Computed values

## hexagonal Ta$_{3}$YO$_{6}$ [P6$_{3}$/mcm]
r²SCAN results
B$_{0}$: 181 GPa

## hexagonal LaTe [P-6m2]
GGA-PBEsol results
B$_{0}$: 56 GPa
experiment: LaTe (Fm-3m): bulk modulus = 60.6 GPa

## Er2HfS5 [Pbam]
r2SCAN+rVV10 results
B$_{0}$: 90 GPa

## orthorhombic Al$_{3}$BC [Pnma]
r²SCAN results
B$_{0}$: 152 GPa